Formula	Space group	System	Functional	Remark	Defect's acceptor level by HSE06, above the valence-band top [eV]	Defect's deepest level by HSE06, from the nearer band edge [eV]	Interstitial hydrogen's donor level below the conduction-band bottom, by HSE06 [eV]	Formation energy of interstitial H⁺ at the valence-band top, from H2 gas, by HSE06 [eV]
PrCsSe₂	R-3m	H interstitial	the study of a defect in HSE06 (with r2SCAN+rVV10's lattice and size correction)	4f levels left out	1.65	0.97	0.97	0.31